Calculations on CmAs (Fm-3m, No. 225) with r²SCAN+rVV10 yield a nearest neighbours (Cm–As) of 2.95 Å.
With r2SCAN meta-GGA, we obtain for MgAgAl intermetallic (Pnma, No. 62) a nearest neighbours (Ag–Al) of 2.62 Å and a nearest neighbours (Mg–Ag) of 2.84 Å.
With r2SCAN meta-GGA, we obtain for the lithium thallium platinum oxide LiTlPtO4 (Imma, No. 74) a nearest neighbours (Li–O) of 1.90 Å, a nearest neighbours (Pt–O) of 2.01 Å and a nearest neighbours (Tl–O) of 2.27 Å.
With r2SCAN meta-GGA, we obtain for Ba6IrAg3 intermetallic (P2_1/c, No. 14) a nearest neighbours (Ba–Ir) of 3.02 Å and a nearest neighbours (Ba–Ag) of 3.33 Å.